Simulation summary

Compound, Symmetry, System, Method, Remark, Theoretical widest band gap in the vicinity of the Fermi level [eV]
CdZn3S2Se2, "Cm, no. 8", "Au dopant on a Cd site, 1 in 4", DFT-HSE06, -, 2.053
cesium tellurite, "P3, no. 143", "Bi dopant on a Te site, 1 in 6", DD-r2SCANH, doubtful, 3.407